zinc blende tin carbide was studied in r2SCAN+rVV10 (remark: doubtful: it includes the strain energy of another functional's geometry), where its mixing energy relative to Sn and C in the Fd-3m structure equals 679.8 meV per atom. Within HSE06 hybrid DFT, tetragonal CeNiSb2 (P4/nmm, tetragonal) is found to have a calculated VBM–CBM gap of 0.00 eV. Within SG4, trigonal Ba3As2S8 (P-3m1, trigonal) is found to have a photon energy at which the absorption coefficient reaches 10 μm⁻¹ of 2.985 eV, a spectral reflectance at 589 nm of 22.31 %, a 589 nm refractive index of 2.784, an imaginary refractive index (589 nm) of 0.120, a 193 nm refractive index of 2.143 and an imaginary refractive index (193 nm) of 2.033. Ni substituting for Rh in Mg6Rh2Pt (P-3m1) (1 in 8) was studied in r2SCAN+rVV10, where its substitution energy equals 1.20 eV. A 2D sheet of monoclinic InGa2TeSe2 (Cm, monoclinic) (1 layer) was studied in MACE-MPA-0+D3(BJ) (machine-learned potential), where its cleaving energy equals 0.32 J/m2. Within HSE06 hybrid DFT, the (010) surface of Zr2AlSi2 (C2/c) (10.4 Å film) (remark: doubtful: it includes the strain energy of another functional's geometry) is found to have an E_surf of 1.73 J/m2. The (100) surface of orthorhombic Zn2GaNO2 (Cmc21, orthorhombic) (9.6 Å film) was studied in HSE06 hybrid DFT, where its E_surf equals 0.82 J/m2. Cr substituting for Zr in rock-salt ZrN (Fm-3m) (12.5% Cr) was studied in PBEsol+DMFT, where its maximum PM-phase persistent d-shell moment equals 2.342 μB and its maximum short-time (τ = 0) d-shell moment equals 2.687 μB. Ta6VC7 (R-3m) was studied in HSE06 hybrid DFT, where its average DOS within approximately ±0.4 eV of the Fermi level equals 0.287 states/eV per atom. Within SG4, Hg substituting for Zn (next to 12 Zn) in TaZn7 (Fm-3m) (1 in 28) is found to have a substitution energy of 0.34 eV. Within DFT (PBEsol), KRbCoF6 (F-43m) (remark: doubtful) is found to have a volume per atom of 15.6 Å^3/atom. monoclinic MgCd3HgO5 (Cm, monoclinic) was studied in optPBE-vdW, where its volume per atom equals 13.3 Å^3/atom. The (001) surface of tetragonal Nb4CrN5 (I4/m, tetragonal) (6.5 Å film) was studied in r2SCAN+rVV10, where its E_surf equals 1.87 J/m2. Within DFT-LDA, Cu substituting for In in corundum-type In2O3 (R-3c) (25% Cu) is found to have a total magnetization of the cell of 0.000 μB and a largest local magnetic moment (spin contribution) of 0.000 μB. trigonal Co5RuNi6Cu3 (P31m, trigonal) was studied in DFT (PBEsol), where its net spin moment equals 0.68 μ_B/atom. orthorhombic TaNb3Ga2 (Amm2, orthorhombic) was studied in DFT (PBEsol), where its formation enthalpy equals -0.20 eV atom⁻¹. Within GAM, a neutral Li-site vacancy in trigonal Li2RhO2F (P-3m1, trigonal) (54-atom cell) is found to have a total magnetization of the cell of 1 μB and a largest local magnetic moment (spin contribution) of 0.108 μB. Within r2SCAN meta-GGA, a Zn dopant on a Co site in B2 cobalt monosilicide (1 in 16) is found to have a unit cell dimension a of 2.777 Å, an average of the 8 shortest interatomic distances from the doping site of 2.477 Å and a volumetric strain based on volume per atom of 1.466 %. La2Ir2Al3 (C2/m) was studied in HSE06 hybrid DFT, where its average DOS within approximately ±0.4 eV of the Fermi level equals 0.456 states/eV per atom, its Voigt–Reuss–Hill shear modulus equals 43.09 GPa, its VRH Young's modulus equals 113.7 GPa, its νH equals 0.320, its polycrystalline longitudinal sound velocity equals 4.378 km s⁻¹ and its polycrystalline shear wave velocity equals 2.255 km s⁻¹. Within r2SCAN+D3(BJ), Zr3S5Se (P1) is found to have a unit cell dimension a of 3.691 Å, a lattice parameter b of 5.920 Å and a c-axis lattice parameter of 9.758 Å. A thin film exposing the (100) face of CaAl2Se4 (about 7 Å thick (on the ordered crystal's own axes), with S for the outermost Se) was studied in HSE06 hybrid DFT, where its VBM depth below vacuum equals 7.02 eV. Within r2SCAN meta-GGA, triclinic CrPt7 (P-1, triclinic) is found to have a net spin moment of 0.24 μ_B/atom. Ti substituting for Hf (site 3 of 5) in Hf5ZrC3N3 (P3m1) (1 in 15) was studied in DFT (PBEsol), where its average DOS within approximately ±0.4 eV of the Fermi level equals 0.226 states/eV per atom. tetragonal Ti2PdSi2 (P4/mbm, tetragonal) was studied in DFT (PBEsol), where its formation enthalpy equals -0.87 eV atom⁻¹. Within PET-OMAD-S (machine-learned potential), tetragonal CaPtCuGa2 (I-4m2, tetragonal) is found to have a K0 of 82 GPa. Within GAM, a neutral Co-site vacancy (14-fold site) in orthorhombic Fe5Co6Si (Immm, orthorhombic) (24-atom cell, from the pure elements) (remark: doubtful: it includes the strain energy of another functional's geometry) is found to have a formation energy E_f of 2.60 eV. Within r2SCAN+D3(BJ)-ATM+SOC, the (100) surface of tetragonal SrCu2Si2 (I4/mmm, tetragonal) (4.1 Å film) (remark: doubtful: it includes the strain energy of another functional's geometry) is found to have an E_surf of 1.27 J/m2. Within r2SCAN+D3(BJ), a Te dopant on a Se site (site 1 of 2) in monoclinic PtSSe (C2/m, monoclinic) (1 in 8) is found to have a unit cell dimension a of 22.05 Å, a lattice parameter b of 3.649 Å, a c-axis lattice parameter of 6.319 Å, an average of the 3 shortest interatomic distances from the doping site of 2.622 Å and a volumetric strain based on volume per atom of 1.727 %. The (010) surface of Ba2Bi2O2Te3 (C2/m) (8.7 Å film) was studied in DFT (PBEsol), where its VBM depth below vacuum equals 4.30 eV. A 2D sheet of rhombohedral ZrTiSnS6 (R3, rhombohedral) (1 layer) was studied in TASK, where its electron affinity (EA) equals 5.82 eV. The (100) surface of tetragonal SrRhNiSb2 (P4/nmm, tetragonal) (8.9 Å film) was studied in DFT (PBEsol), where its vacuum work function equals 3.93 eV. Within DFT-LDA, a neutral Zr-site vacancy in monoclinic Mg2ZrTiN4 (P2/m, monoclinic) (48-atom cell) (remark: doubtful: the moment doesn't fit the electron count, so bands are partly filled on this k-mesh) is found to have a total magnetization of the cell of 1.376 μB and a largest local magnetic moment (spin contribution) of 0.230 μB.